Relaxed structures from a DFT study of Si on Sb's site at the Sb core of the 90° Shockley partial in GaSb (F-43m)

They can include metastable forms and reference structures, such as a clean host or a free molecule. Learned potentials proposed many of the starting structures, and made any amorphous part.

The defect in the dipole's cell (Ga288Sb287Si), relaxed in r2SCAN:
576
Lattice="21.2393 -21.3152 0.0118 23.7565 21.3152 -0.032 0 0 17.3492" pbc="T T T"
Sb 22.117 -18.205 0.012
Ga 24.595 -17.306 0.011
Sb 16.971 -14.638 0.01
Sb 24.487 -14.649 0.007
Ga 19.48 -13.749 0.012
Ga 26.954 -13.714 0.001
Sb 11.881 -11.097 0.02
Sb 19.444 -11.086 0.009
Sb 26.922 -11.073 -0.002
Ga 21.954 -10.205 0.005
Sb 21.988 -7.544 0.006
Ga 24.497 -6.656 -0.002
Ga 31.93 -6.69 0.002
Ga 9.306 -6.619 0.017
Ga 16.984 -6.645 0
Sb 9.215 -3.952 0.018
Sb 24.63 -3.996 -0.004
Ga 4.146 -3.102 0.017
Ga 19.661 -3.109 0
Sb 20.015 -0.461 0
Ga 1.224 0.45 0.033
Sb 22.86 3.101 -0.004
Sb 38.346 3.06 0.004
Sb 15.521 3.235 -0.002
Ga 25.386 4.006 -0.006
Ga 40.84 4.016 -0.011
Ga 18 4.055 0
Sb 33.098 6.599 0.022
Sb 18.068 6.688 0.004
Sb 25.504 6.665 -0.002
Ga 28.026 7.544 0.001
Ga 35.626 7.521 -0.007
Ga 20.553 7.563 -0.003
Sb 20.574 10.211 0.001
Sb 28.065 10.21 -0.002
Ga 15.605 11.048 0.024
Ga 23.061 11.107 -0.008
Ga 30.582 11.097 0.012
Sb 23.021 13.764 -0.011
Sb 30.557 13.769 -0.005
Ga 18.046 14.573 -0.017
Ga 25.514 14.655 -0.012
Sb 25.405 17.315 -0.019
Ga 20.386 18.178 -0.021
Sb 3.768 -0.445 0.097
Ga 8.598 0.434 0.078
Ga 33.073 3.903 0.065
Sb 15.575 13.682 0.062
Ga 34.45 -3.282 0.177
Ga 14.952 0.675 0.337
Sb 34.978 -0.697 0.689
Ga 12.662 0.664 1.337
Sb 37.617 -0.662 1.915
Sb 13.231 -3.858 2.004
Sb 11.879 3.155 2.023
Sb 30.626 -11.095 2.143
Ga 13.175 -6.548 2.095
Ga 15.862 -3.044 2.143
Sb 31.104 -0.506 2.114
Sb 23.737 -0.447 2.148
Ga 26.29 0.452 2.086
Ga 42.505 0.469 2.138
Ga 7.032 4.058 2.12
Ga 14.29 4.151 2.13
Ga 9.418 7.593 2.098
Sb 21.643 17.288 2.146
Ga 24.113 18.192 2.146
Sb 18.383 -18.194 2.178
Ga 20.874 -17.293 2.182
Sb 20.749 -14.64 2.177
Sb 28.188 -14.619 2.152
Ga 15.654 -13.795 2.179
Ga 23.243 -13.754 2.173
Sb 15.651 -11.106 2.171
Sb 23.201 -11.099 2.17
Ga 33.126 -10.28 2.158
Ga 10.623 -10.163 2.193
Ga 18.175 -10.207 2.18
Ga 25.691 -10.202 2.17
Sb 33.108 -7.657 2.159
Sb 25.719 -7.55 2.168
Sb 10.636 -7.464 2.18
Sb 18.214 -7.533 2.186
Ga 20.743 -6.658 2.176
Ga 28.216 -6.676 2.155
Sb 5.454 -3.967 2.195
Sb 20.875 -3.994 2.182
Sb 28.307 -4.019 2.16
Ga 37.994 -3.278 2.165
Ga 30.806 -3.168 2.168
Ga 23.407 -3.099 2.162
Ga 7.964 -3.021 2.229
Sb 16.414 -0.427 2.243
Ga 18.909 0.445 2.202
Ga 5.08 0.459 2.248
Sb 4.594 3.103 2.169
Sb 19.153 3.102 2.171
Sb 26.643 3.101 2.151
Ga 36.929 3.856 2.166
Ga 21.651 3.998 2.168
Ga 29.216 3.957 2.156
Sb 29.299 6.635 2.161
Sb 36.883 6.567 2.156
Sb 21.766 6.655 2.167
Sb 14.348 6.763 2.165
Ga 31.842 7.501 2.204
Ga 16.847 7.56 2.174
Ga 24.265 7.559 2.166
Sb 16.851 10.192 2.187
Sb 24.305 10.22 2.165
Sb 31.869 10.199 2.178
Ga 19.328 11.086 2.169
Ga 26.811 11.112 2.165
Sb 19.286 13.733 2.167
Sb 26.787 13.778 2.16
Ga 21.76 14.634 2.159
Ga 29.296 14.682 2.167
Sb 23.769 20.853 2.157
Ga 35.585 -6.819 2.274
Sb 34.286 3.002 2.289
Sb 35.55 -4.188 2.37
Sb 7.671 -0.357 2.413
Ga 33.55 0.432 2.608
Sb 12.671 -0.376 3.87
Ga 12.079 -2.973 4.225
Sb 41.22 -0.466 4.245
Ga 29.879 0.436 4.239
Ga 38.642 0.446 4.199
Ga 10.675 4.107 4.223
Sb 22.125 -18.202 4.349
Sb 16.967 -14.652 4.343
Sb 24.479 -14.653 4.343
Ga 19.478 -13.76 4.343
Ga 26.959 -13.764 4.336
Sb 19.446 -11.099 4.342
Sb 26.907 -11.119 4.335
Ga 29.39 -10.25 4.32
Ga 14.393 -10.159 4.33
Ga 21.955 -10.215 4.339
Sb 21.992 -7.555 4.338
Sb 29.382 -7.619 4.329
Sb 14.412 -7.464 4.303
Ga 31.883 -6.848 4.332
Ga 24.497 -6.659 4.335
Sb 31.875 -4.232 4.334
Sb 24.616 -4.002 4.332
Ga 19.632 -3.087 4.349
Ga 27.123 -3.113 4.329
Sb 27.388 -0.457 4.301
Ga 1.244 0.459 4.328
Sb 15.438 3.107 4.277
Sb 22.875 3.102 4.333
Sb 38.315 3.092 4.32
Sb 8.205 3.228 4.323
Ga 17.927 3.983 4.333
Ga 25.403 4.001 4.324
Ga 40.837 4.003 4.307
Sb 18.037 6.637 4.341
Sb 10.654 6.737 4.252
Sb 25.519 6.667 4.328
Ga 20.526 7.53 4.333
Ga 35.628 7.506 4.335
Ga 13.129 7.602 4.336
Ga 28.044 7.554 4.327
Sb 13.115 10.224 4.34
Sb 20.559 10.184 4.333
Sb 28.09 10.23 4.328
Ga 23.046 11.091 4.333
Ga 30.612 11.142 4.337
Sb 23.009 13.749 4.329
Sb 30.621 13.833 4.328
Ga 18.05 14.593 4.347
Ga 25.501 14.64 4.325
Sb 25.381 17.298 4.317
Ga 20.401 18.196 4.313
Ga 24.602 -17.303 4.35
Sb 11.882 -11.107 4.354
Ga 16.96 -6.607 4.352
Ga 9.388 -6.499 4.357
Sb 39.208 -4.074 4.361
Sb 17.054 -3.934 4.362
Sb 9.413 -3.787 4.358
Ga 4.112 -3.117 4.35
Sb 3.754 -0.456 4.351
Sb 19.997 -0.439 4.422
Ga 15.156 0.434 4.391
Ga 22.549 0.449 4.357
Sb 30.438 3.055 4.357
Sb 33.092 6.589 4.405
Ga 15.618 11.031 4.366
Sb 15.599 13.657 4.407
Ga 34.287 -3.298 4.541
Ga 33.059 3.89 4.466
Ga 8.787 0.661 4.685
Sb 33.8 -0.702 5.068
Ga 11.071 0.65 5.691
Sb 31.15 -0.679 6.266
Sb 37.659 -0.509 6.434
Ga 42.485 0.454 6.419
Sb 11.823 3.14 6.371
Ga 9.428 7.579 6.442
Sb 18.356 -18.205 6.513
Ga 20.854 -17.308 6.517
Sb 20.737 -14.65 6.517
Sb 28.187 -14.61 6.521
Ga 23.233 -13.766 6.515
Ga 15.701 -13.744 6.511
Sb 15.673 -11.072 6.495
Sb 23.189 -11.11 6.512
Sb 30.629 -11.1 6.488
Ga 10.623 -10.169 6.523
Ga 18.195 -10.196 6.508
Ga 25.68 -10.218 6.503
Ga 33.117 -10.247 6.522
Sb 25.701 -7.569 6.507
Sb 33.104 -7.623 6.533
Sb 10.635 -7.471 6.522
Sb 18.232 -7.533 6.503
Ga 20.757 -6.658 6.506
Ga 28.198 -6.713 6.507
Ga 13.17 -6.553 6.492
Sb 28.259 -4.069 6.508
Sb 5.427 -4 6.509
Sb 20.89 -4 6.504
Sb 13.22 -3.86 6.479
Ga 30.752 -3.283 6.506
Ga 37.952 -3.176 6.511
Ga 23.422 -3.105 6.509
Ga 7.925 -3.048 6.506
Sb 23.761 -0.455 6.516
Ga 26.272 0.47 6.498
Sb 4.594 3.117 6.509
Sb 19.129 3.091 6.506
Sb 26.624 3.115 6.505
Ga 14.307 4.01 6.463
Ga 21.642 3.984 6.497
Ga 29.178 3.992 6.503
Ga 37.035 3.984 6.527
Ga 7.044 4.07 6.519
Sb 21.76 6.647 6.501
Sb 14.328 6.661 6.488
Sb 29.285 6.659 6.507
Sb 36.948 6.654 6.502
Ga 16.818 7.524 6.51
Ga 24.264 7.543 6.496
Ga 31.82 7.54 6.542
Sb 16.841 10.164 6.532
Sb 24.302 10.205 6.498
Sb 31.861 10.223 6.515
Ga 19.324 11.057 6.503
Ga 26.808 11.094 6.496
Sb 19.295 13.703 6.501
Sb 26.775 13.758 6.492
Ga 21.759 14.64 6.496
Ga 29.281 14.653 6.49
Sb 21.648 17.3 6.489
Ga 24.121 18.204 6.487
Sb 23.795 20.868 6.463
Ga 35.592 -6.805 6.581
Ga 15.815 -3.005 6.553
Sb 7.335 -0.431 6.613
Ga 18.681 0.449 6.58
Ga 4.854 0.455 6.556
Sb 34.517 3.053 6.637
Sb 35.557 -4.175 6.654
Sb 16.076 -0.345 6.736
Ga 35.229 0.476 6.958
Sb 11.069 -0.41 8.203
Sb 14.445 -7.514 8.639
Ga 11.717 -3.004 8.552
Sb 27.564 -0.464 8.599
Sb 41.38 -0.47 8.625
Ga 30.158 0.422 8.57
Ga 38.895 0.43 8.554
Sb 30.478 3.073 8.644
Ga 10.69 4.09 8.558
Sb 10.646 6.717 8.61
Sb 22.117 -18.205 8.687
Ga 24.595 -17.306 8.686
Sb 16.971 -14.638 8.685
Sb 24.487 -14.649 8.683
Ga 19.48 -13.749 8.688
Ga 26.954 -13.714 8.677
Sb 11.881 -11.097 8.695
Sb 19.444 -11.086 8.684
Sb 26.921 -11.073 8.675
Ga 14.404 -10.193 8.668
Ga 21.954 -10.205 8.681
Ga 29.414 -10.199 8.657
Sb 29.433 -7.556 8.679
Sb 21.988 -7.544 8.682
Ga 24.498 -6.656 8.68
Ga 31.93 -6.693 8.702
Ga 9.306 -6.619 8.691
Ga 16.984 -6.645 8.674
Sb 39.192 -4.103 8.661
Sb 9.214 -3.953 8.692
Sb 17.108 -3.983 8.668
Sb 24.632 -3.995 8.684
Sb 31.945 -4.045 8.743
Ga 4.146 -3.102 8.692
Ga 19.661 -3.109 8.675
Ga 27.154 -3.109 8.693
Sb 20.015 -0.461 8.675
Ga 1.224 0.45 8.707
Ga 22.53 0.453 8.658
Sb 8.269 3.112 8.658
Sb 22.86 3.102 8.671
Sb 38.345 3.059 8.682
Sb 15.521 3.235 8.673
Ga 33.075 3.903 8.749
Ga 25.386 4.006 8.672
Ga 40.84 4.016 8.665
Ga 18 4.055 8.675
Sb 33.098 6.599 8.699
Sb 18.068 6.688 8.68
Sb 25.504 6.665 8.672
Ga 28.026 7.544 8.676
Ga 35.626 7.521 8.67
Ga 13.13 7.569 8.653
Ga 20.553 7.563 8.671
Sb 13.115 10.198 8.669
Sb 20.574 10.211 8.676
Sb 28.065 10.21 8.673
Ga 15.606 11.046 8.699
Ga 23.061 11.107 8.667
Ga 30.582 11.097 8.686
Sb 15.576 13.68 8.744
Sb 23.021 13.764 8.665
Sb 30.556 13.769 8.669
Ga 18.046 14.572 8.66
Ga 25.514 14.655 8.662
Sb 25.405 17.315 8.655
Ga 20.389 18.178 8.659
Sb 3.768 -0.445 8.772
Ga 8.598 0.434 8.753
Ga 34.453 -3.28 8.875
Ga 14.952 0.674 9.011
Sb 34.971 -0.693 9.383
Ga 12.662 0.664 10.011
Sb 37.616 -0.666 10.591
Sb 13.231 -3.858 10.678
Sb 11.879 3.154 10.698
Sb 28.189 -14.616 10.828
Ga 23.243 -13.753 10.848
Sb 15.65 -11.106 10.846
Sb 23.202 -11.098 10.846
Sb 30.627 -11.091 10.822
Ga 25.692 -10.199 10.848
Ga 33.118 -10.249 10.845
Sb 25.721 -7.55 10.845
Ga 13.175 -6.548 10.769
Ga 23.401 -3.099 10.843
Ga 15.861 -3.044 10.816
Sb 31.118 -0.563 10.808
Sb 23.736 -0.447 10.824
Ga 26.29 0.451 10.771
Ga 42.506 0.469 10.815
Sb 4.595 3.104 10.844
Sb 19.153 3.102 10.846
Sb 26.642 3.101 10.827
Ga 36.926 3.855 10.844
Ga 21.65 3.998 10.843
Ga 29.214 3.961 10.838
Ga 7.032 4.06 10.795
Ga 14.291 4.149 10.807
Sb 29.298 6.638 10.837
Sb 36.883 6.567 10.831
Sb 21.766 6.655 10.841
Sb 14.35 6.76 10.844
Ga 9.418 7.598 10.774
Ga 16.847 7.562 10.849
Ga 24.265 7.559 10.841
Sb 24.305 10.22 10.84
Ga 19.328 11.086 10.845
Ga 26.811 11.114 10.839
Sb 19.285 13.733 10.845
Sb 26.787 13.779 10.835
Ga 21.759 14.634 10.835
Ga 29.296 14.682 10.841
Sb 21.646 17.288 10.824
Ga 24.116 18.193 10.822
Sb 23.77 20.853 10.833
Sb 18.384 -18.194 10.853
Ga 20.874 -17.293 10.857
Sb 20.749 -14.64 10.852
Ga 15.653 -13.795 10.854
Ga 10.623 -10.162 10.868
Ga 18.174 -10.207 10.855
Sb 33.085 -7.625 10.88
Sb 10.636 -7.463 10.854
Sb 18.213 -7.533 10.86
Ga 35.569 -6.809 10.943
Ga 20.742 -6.659 10.852
Ga 28.215 -6.666 10.853
Sb 5.454 -3.966 10.869
Sb 20.871 -3.995 10.857
Sb 28.357 -4.016 10.853
Ga 37.973 -3.284 10.851
Ga 7.964 -3.021 10.904
Sb 16.414 -0.427 10.917
Ga 18.908 0.446 10.876
Ga 5.08 0.46 10.923
Ga 31.841 7.503 10.879
Sb 16.851 10.194 10.865
Sb 31.869 10.2 10.853
Ga 30.901 -3.255 11.049
Sb 34.287 2.996 10.968
Sb 35.528 -4.184 11.078
Sb 7.671 -0.357 11.088
Ga 33.538 0.428 11.314
Sb 12.671 -0.376 12.544
Ga 12.079 -2.973 12.9
Sb 41.218 -0.466 12.92
Ga 29.889 0.429 12.908
Ga 38.64 0.445 12.872
Ga 10.676 4.109 12.897
Sb 10.655 6.738 12.927
Sb 22.127 -18.2 13.024
Ga 24.605 -17.298 13.025
Sb 16.967 -14.652 13.017
Sb 24.484 -14.647 13.017
Ga 19.478 -13.761 13.018
Ga 26.964 -13.752 13.011
Sb 11.882 -11.107 13.029
Sb 19.445 -11.099 13.016
Sb 26.92 -11.104 13.01
Ga 14.393 -10.158 13.004
Ga 21.954 -10.215 13.014
Ga 29.403 -10.217 12.995
Sb 21.99 -7.556 13.013
Sb 29.429 -7.587 13.004
Sb 14.412 -7.464 12.977
Ga 24.493 -6.659 13.009
Ga 16.959 -6.607 13.027
Ga 31.878 -6.602 13.002
Ga 9.389 -6.499 13.032
Si 31.89 -4.216 13.018
Sb 39.207 -4.075 13.036
Sb 24.617 -4.003 13.006
Sb 17.051 -3.934 13.037
Sb 9.413 -3.787 13.033
Ga 4.114 -3.116 13.025
Ga 19.627 -3.087 13.023
Ga 27.129 -3.128 13.001
Sb 3.755 -0.456 13.026
Sb 27.395 -0.467 12.975
Ga 22.547 0.45 13.032
Ga 1.245 0.461 13.003
Sb 15.44 3.104 12.952
Sb 22.874 3.102 13.007
Sb 30.438 3.051 13.031
Sb 38.315 3.092 12.994
Sb 8.205 3.229 12.997
Ga 17.927 3.984 13.008
Ga 25.402 4.002 12.998
Ga 40.837 4.003 12.981
Sb 18.037 6.639 13.016
Sb 25.519 6.668 13.002
Ga 20.527 7.531 13.008
Ga 35.626 7.506 13.01
Ga 13.128 7.609 13.011
Ga 28.042 7.558 13.001
Sb 13.113 10.231 13.015
Sb 20.56 10.184 13.008
Sb 28.09 10.233 13.002
Ga 15.615 11.041 13.04
Ga 23.046 11.091 13.008
Ga 30.612 11.143 13.011
Sb 23.01 13.749 13.004
Sb 30.621 13.834 13.002
Ga 18.04 14.592 13.021
Ga 25.501 14.641 13
Sb 25.383 17.298 12.993
Ga 20.399 18.196 12.988
Sb 19.995 -0.44 13.096
Ga 15.156 0.432 13.066
Ga 33.056 3.893 13.139
Sb 33.091 6.591 13.079
Sb 15.587 13.666 13.08
Ga 34.105 -3.398 13.214
Ga 8.787 0.661 13.359
Sb 33.787 -0.749 13.746
Ga 11.071 0.65 14.366
Sb 31.138 -0.725 14.921
Ga 30.828 -3.37 14.983
Sb 11.823 3.14 15.046
Sb 37.652 -0.507 15.107
Ga 42.485 0.454 15.092
Ga 14.308 4.009 15.137
Ga 9.429 7.584 15.115
Sb 23.795 20.869 15.137
Sb 18.357 -18.205 15.187
Ga 20.854 -17.307 15.191
Sb 20.737 -14.65 15.191
Sb 28.188 -14.607 15.194
Ga 23.234 -13.766 15.189
Ga 15.7 -13.745 15.185
Sb 15.673 -11.072 15.169
Sb 23.19 -11.11 15.186
Sb 30.632 -11.095 15.158
Ga 10.623 -10.168 15.197
Ga 18.194 -10.196 15.182
Ga 25.68 -10.217 15.175
Ga 33.11 -10.212 15.184
Sb 25.702 -7.57 15.178
Sb 33.082 -7.586 15.16
Sb 10.635 -7.471 15.197
Sb 18.23 -7.533 15.177
Ga 20.755 -6.658 15.18
Ga 28.194 -6.705 15.158
Ga 13.17 -6.552 15.167
Sb 28.299 -4.068 15.167
Sb 5.428 -4 15.184
Sb 20.884 -4 15.176
Sb 13.219 -3.86 15.155
Ga 37.931 -3.174 15.172
Ga 23.414 -3.105 15.176
Ga 7.926 -3.047 15.181
Ga 15.814 -3.006 15.228
Sb 23.761 -0.456 15.188
Ga 4.855 0.456 15.231
Ga 26.272 0.468 15.163
Sb 4.595 3.118 15.184
Sb 19.129 3.091 15.181
Sb 26.624 3.115 15.177
Ga 21.642 3.985 15.172
Ga 29.176 3.997 15.168
Ga 37.032 3.982 15.2
Ga 7.044 4.073 15.193
Sb 21.76 6.647 15.176
Sb 14.329 6.659 15.158
Sb 29.284 6.664 15.179
Sb 36.947 6.653 15.176
Ga 16.817 7.527 15.184
Ga 24.264 7.544 15.171
Ga 31.819 7.542 15.215
Sb 16.839 10.168 15.205
Sb 24.302 10.206 15.173
Sb 31.86 10.225 15.189
Ga 19.323 11.057 15.177
Ga 26.808 11.095 15.171
Sb 19.293 13.703 15.173
Sb 26.776 13.759 15.167
Ga 21.758 14.64 15.17
Ga 29.282 14.654 15.165
Sb 21.649 17.3 15.161
Ga 24.122 18.205 15.161
Ga 35.576 -6.794 15.259
Sb 35.532 -4.165 15.292
Sb 7.335 -0.431 15.287
Ga 18.681 0.449 15.255
Sb 34.516 3.049 15.306
Sb 16.076 -0.346 15.411
Ga 35.212 0.467 15.606
Sb 11.069 -0.41 16.878
Ga 11.717 -3.003 17.227
Ga 30.156 0.425 17.191
Ga 38.893 0.431 17.223
Ga 10.69 4.09 17.232
Ga 14.404 -10.193 17.342
Ga 29.414 -10.198 17.326
Sb 29.433 -7.556 17.334
Sb 14.445 -7.514 17.314
Sb 39.188 -4.102 17.318
Sb 17.108 -3.983 17.344
Sb 31.944 -4.042 17.319
Ga 27.149 -3.108 17.324
Sb 27.563 -0.463 17.267
Sb 41.378 -0.469 17.299
Ga 22.531 0.453 17.331
Sb 8.269 3.112 17.332
Sb 30.478 3.075 17.306
Sb 10.646 6.718 17.282
Ga 13.13 7.57 17.319
Sb 13.115 10.199 17.32
